Computed values

DFT-LDA run on B1 cerium nitride finished: formation enthalpy = -1.7 eV per atom [lab value: formation enthalpy = -78.2 kcal/mol (298 K)]
r2SCAN+rVV10 run on BaSeF (space group Cmce, No. 64) finished: formation enthalpy = -2.9 eV per atom
r2SCAN meta-GGA run on YCuTe₂ (space group P2/m, No. 10) finished: formation enthalpy = -1.1 eV per atom
r2SCAN+rVV10 run on CNS2F5 (space group P-1) finished: formation enthalpy = -1.1 eV per atom
r2SCAN meta-GGA run on Ba₂BiIrO₆ (space group R3̄, No. 148) finished: formation enthalpy = -1.9 eV per atom
r2SCANh run on Ba₂AgO₃ (space group Immm, No. 71) finished: formation enthalpy = -2.0 eV per atom
HSE06 hybrid DFT run on KBi₅S₈ (space group Cm, No. 8) finished: formation enthalpy = -0.5 eV per atom
r2SCAN meta-GGA run on Nb2Pt3 (space group I4/mmm) finished: formation enthalpy = -0.7 eV per atom